DFT results

Q: What does B3LYP-D4/C-PCM with no outer waters give for aqueous [Mn(C4H4O6)(H2O)4]⁺ (octahedral, quintet, ligand bound by 1 alcohol O and 1 carboxyl O, protonated at alcohol O and carboxyl O; ligand, in any protonation state: L-tartrate)?
A: The d(O–H) of the most positively charged hydrogen is 0.973 Å, the vibrational ZPE is 503.4 kJ/mol and the coordination number of manganese is 6.